Computed values

PBEsol run on intermetallic NbCo5 [Cmmm], nonmagnetic calculation finished: near-Fermi-level density of states (DOS, window half-width ≈ 0.4 eV) = 1.610 states/eV per atom, ΔE vs. the FM-initialized calculation = 39.23 meV per Co atom